Computed values

HfSiTe (P4/nmm) / DFT-HSE06 / calculated band gap 0.00 eV